- F absorbed interstitially just under the Si-terminated PtSi(011) surface, axis convention b < a < c, 5.1 F atoms per nm² (4 per cell), most weakly bound atom in the most stable site within the top 2.37 Å below the surface, other atoms of the layer left on the surface: rev-vdW-DF2 h_F above the clean-surface top atomic plane -2.54 angstrom, distance between F and the closest Si atom 1.69 angstrom, minimum separation between this F and the remaining F adatoms 4.75 angstrom, net Bader charge of F -0.88 e